Calculated properties

Compound  Symmetry  System  Method  Remark  Result
SiH2I2 adsorbed on Si0.5Ge0.5(100)-(2×1), with one Cl on each dimer atom  -  coverage 0.82 per nm², intact  rev-vdW-DF2//r2SCAN+rVV10  not checked against measurements; one random arrangement of the alloy; at best metastable, as a reacted form is lower in r2SCAN+rVV10  adsorbate binding energy Eb (more negative = stronger binding) -0.31 eV
monoclinic ZrO2  P21/c  Au on Zr's site, net spin 0 μB at charge +1 and 1 μB at charge 0  HSE06 hybrid DFT  one charge is never the lowest (negative U); one vibration describes it poorly; from an extrapolated curve; such values missed their lab check  Huang–Rhys factor in charge state +1, starting from the geometry of charge state 0 39
SiCl3 adsorbate on delta-Ni2Si(100) indexed with b < a < c, Ni termination, precovered with Si at 15.3 nm⁻²  -  supercell area of 1.05 nm²  rev-vdW-DF2  -  shortest bond from adsorbate Si to surface Si 2.37 angstrom; longest intra-adsorbate Cl-Si bond length 2.08 angstrom
wurtzite BeO  -  F–B defect pair (F_O–B_Be), q = 0, point group C1  PBEsol at r2SCAN's lattice  -  length of the shortest B–O bond at the defect center 1.474 angstrom; average distance between the defect F atom and 3 neighboring Be atoms 1.694 angstrom